| Formula | Space group | Theory | Density [g/cm³] | Energy above competing phases [meV/atom] | Cohesive energy [eV/atom] | States at Fermi level [per eV per atom] |
|---|---|---|---|---|---|---|
| Co4Fe3Ge | Im-3m | DFT (r2SCAN) | 8.54 | 16 | 4.79 | 0.27 |